brownmillerite-type Ca2Al2O5 by Boltzmann equation in r2SCAN => fraction of the phonon thermal conductivity carried by interband tunneling at 600 K (r2SCAN BTE) 36.62 %, max/min LTC anisotropy at 600 K (DFT-r2SCAN + BTE) 1.19, lattice thermal conductivity along the least conductive direction at 600 K (BTE, r2SCAN) 2.97 W/m·K, mean fractional phonon linewidth at T = 600 K from r²SCAN Boltzmann transport calculations 7.48 %, orientationally averaged κ_lat at 600 K from r2SCAN 3.24 W/m·K
Ba4SiP4 in P-43n by Boltzmann equation in r2SCAN => fraction of the phonon thermal conductivity carried by interband tunneling at 600 K (r2SCAN BTE) 23.20 %, max/min LTC anisotropy at 600 K (DFT-r2SCAN + BTE) 1.00, lattice thermal conductivity along the least conductive direction at 600 K (BTE, r2SCAN) 1.19 W/m·K, mean fractional phonon linewidth at T = 600 K from r²SCAN Boltzmann transport calculations 5.99 %, orientationally averaged κ_lat at 600 K from r2SCAN 1.19 W/m·K
SrSm2O4 in Fd-3m by Boltzmann equation in r2SCAN => fraction of the phonon thermal conductivity carried by interband tunneling at 600 K (r2SCAN BTE) 8.46 %, max/min LTC anisotropy at 600 K (DFT-r2SCAN + BTE) 1.00, lattice thermal conductivity along the least conductive direction at 600 K (BTE, r2SCAN) 5.58 W/m·K, mean fractional phonon linewidth at T = 600 K from r²SCAN Boltzmann transport calculations 4.66 %, orientationally averaged κ_lat at 600 K from r2SCAN 5.58 W/m·K
CaHfO3 in R3c by Boltzmann equation in r2SCAN => fraction of the phonon thermal conductivity carried by interband tunneling at 600 K (r2SCAN BTE) 13.19 %, max/min LTC anisotropy at 600 K (DFT-r2SCAN + BTE) 1.01, lattice thermal conductivity along the least conductive direction at 600 K (BTE, r2SCAN) 4.11 W/m·K, mean fractional phonon linewidth at T = 600 K from r²SCAN Boltzmann transport calculations 4.50 %, orientationally averaged κ_lat at 600 K from r2SCAN 4.14 W/m·K
Ca2Zr3O8 in C2/m by Boltzmann equation in r2SCAN => fraction of the phonon thermal conductivity carried by interband tunneling at 600 K (r2SCAN BTE) 17.43 %, max/min LTC anisotropy at 600 K (DFT-r2SCAN + BTE) 1.59, lattice thermal conductivity along the least conductive direction at 600 K (BTE, r2SCAN) 2.38 W/m·K, mean fractional phonon linewidth at T = 600 K from r²SCAN Boltzmann transport calculations 4.62 %, orientationally averaged κ_lat at 600 K from r2SCAN 3.24 W/m·K
SrCeO3 in R3c by Boltzmann equation in r2SCAN => fraction of the phonon thermal conductivity carried by interband tunneling at 600 K (r2SCAN BTE) 23.06 %, max/min LTC anisotropy at 600 K (DFT-r2SCAN + BTE) 1.23, lattice thermal conductivity along the least conductive direction at 600 K (BTE, r2SCAN) 1.87 W/m·K, mean fractional phonon linewidth at T = 600 K from r²SCAN Boltzmann transport calculations 7.93 %, orientationally averaged κ_lat at 600 K from r2SCAN 2.16 W/m·K
Al4TiO8 in C2/m by Boltzmann equation in r2SCAN => fraction of the phonon thermal conductivity carried by interband tunneling at 600 K (r2SCAN BTE) 13.00 %, max/min LTC anisotropy at 600 K (DFT-r2SCAN + BTE) 2.71, lattice thermal conductivity along the least conductive direction at 600 K (BTE, r2SCAN) 5.27 W/m·K, mean fractional phonon linewidth at T = 600 K from r²SCAN Boltzmann transport calculations 3.09 %, orientationally averaged κ_lat at 600 K from r2SCAN 8.76 W/m·K